Compound  Space group  System  Theory  Remark  Result
ZrTi4Ir(100) surface  #12  8.1 Å thin film  BEEF-vdW  doubtful: it includes the strain energy of another functional's geometry  surface energy σ 2.37 J/m²
LaTaN2O  #26  Zr_La (8-fold site), 1/8 substitution  DFT (r2SCAN)  -  cell length a 8.138 Å; lattice constant b 5.674 Å; lattice constant c 5.659 Å; doped-site bond distance d_avg, averaged over the 8 nearest neighbours 2.520 Å; per-atom volume change ΔV/V_0 -1.970 %
Ti3TaW4(100) surface  #35  7.9 Å thin film  DFT (r2SCAN)  -  DOS within ~0.2 eV of E_F 1.115 states/eV per atom
Cu2B2S2TeSe  #5  -  DFT (r2SCAN)  -  bulk elastic modulus 98 GPa